| Crystal | Symmetry | Case | Functional | Result |
|---|---|---|---|---|
| AlCs2Cl5 | I4mm, No. 107 | - | DFT-PBEsol | static dielectric constant 5.6 |
| HfMg6O8 | Fm-3m, No. 225 | - | DD-RSH-CAM | theoretical band gap 8.18 eV |
| Cd3Y2La | P-3m1, No. 164 | - | WC | density of states within about 0.4 eV of the Fermi level 1.017 states/eV per atom |
| Mg2Pd3Sb | P-3m1 | -1.2% biaxial strain in the (0001) plane | PET-MAD-S 1.6 (machine-learned potential) | energy relative to the unstrained cell 2.833 meV/atom; mean in-plane stress, positive in tension -2.303 GPa |
| Al2CuAsSe2 | I-4m2, No. 119 | - | hybrid DFT (HSE06) | theoretical smallest direct gap 1.880 eV |
| TiGeO4 | C2/m | - | DFT (LDA) | theoretical smallest direct gap 2.988 eV |
| CuNiCaSi2 | I-4m2, No. 119 | - | DFT-PBEsol | formation energy -0.56 eV/atom |
| Ru2NbTi | P4/mmm, No. 123 | - | DFT-PBEsol | volume 14.8 Å³/atom |